* α-cristobalite SiO2(101) with 4.9 single silanols per nm², band of the antisymmetric N-C stretch of CH2 bonded to C and N (mixed with the rock of CH3 bonded to C; 3 modes per cell) at the reacting site after the step O-H* + Hf(NEt2)4 → O-Hf(NEt2)3* + HNEt2, 1.6 nm² cell: r2SCAN+rVV10 (remark: such values missed their lab check in r2SCAN+rVV10; the product may have lower forms) lowest harmonic frequency in the band 1141 cm⁻¹, highest harmonic frequency in the band 1171 cm⁻¹, band position in the harmonic approximation with the electric vector perpendicular to the surface 1158 cm⁻¹, harmonic frequency for in-plane polarization 1146 cm⁻¹